Simulation summary

r2SCAN+rVV10 gives a (100)-oriented anatase TiO₂/SiO₂ superlattice (3 and 1 cation planes in turn, stress-free, space group Pmma, the ideal anatase cell's axes) (remark: not checked against measurements) a cell length a of 3.692 Å, a b-axis lattice constant of 3.723 Å, a c-axis lattice constant of 9.267 Å and a volume per f.u. of 31.85 Å3.
GGA-PBEsol predicts that Zn/Mo co-doped zinc-blende GaN (37.5% Zn and 12.5% Mo, as fractions of cation sites) (unstressed, disorder represented by a single Ga₂₄Zn₁₈Mo₆N₄₈ quasirandom cell) (remark: not checked against measurements) has an a-axis lattice parameter of 4.560 Å.
DFT-LDA gives zinc blende AlN with Zn on 4.17% of the cation sites and Sn on 4.17% of the cation sites (stress-free, one quasi-random Al44Zn2Sn2N48 cell) (remark: not checked against measurements) an a-axis lattice parameter of 4.372 Å.
GGA-PBEsol predicts that zinc blende AlN with Fe on 8.33% of the cation sites (stress-free, one quasi-random Al44Fe4N48 cell) (remark: not checked against measurements) has an a-axis lattice parameter of 4.387 Å.
DFT-LDA predicts that (In, Y)-codoped AlN in the rocksalt structure (4.17% and 4.17% of cation sites, respectively) (unstressed, disorder represented by a single Al₄₄In₂Y₂N₄₈ quasirandom cell) (remark: not checked against measurements) has an a-axis lattice parameter of 4.090 Å.
r2SCAN+rVV10 gives Sn-doped wurtzite ZnO with Sn on 2.08% of cation sites and charge-compensating vacancies on 2.08% of cation sites (unstressed, disorder represented by a single Zn₄₆SnO₄₈ quasirandom cell) (remark: not checked against measurements) an a-axis lattice parameter of 3.239 Å and a c-axis lattice parameter of 5.180 Å.
GGA-PBEsol predicts that ZnS in the flat-layer P6_3/mmc-type hexagonal structure (planarity imposed), 4.17% of cation sites occupied by Mg (unstressed, disorder represented by a single Zn₄₆Mg₂S₄₈ quasirandom cell) (remark: not checked against measurements) has an a-axis lattice parameter of 3.956 Å and a c-axis lattice parameter of 5.685 Å.